Computed values

A neutral missing Pb atom in SnPbO2 in I-4m2 (supercell of 32 atoms) was studied in rVV10, where its avg. 1NN radial relaxation around the defect (+ outward, − inward) equals 0.171 Å and its largest host-atom relaxation distance equals 0.217 Å.
Within DFT-PBE, a neutral missing Sn atom in ordered ZnSn0.5Ge0.5O3 in R3 (supercell of 40 atoms) is found to have an avg. 1NN radial relaxation around the defect (+ outward, − inward) of 0.144 Å and a largest host-atom relaxation distance of 0.469 Å.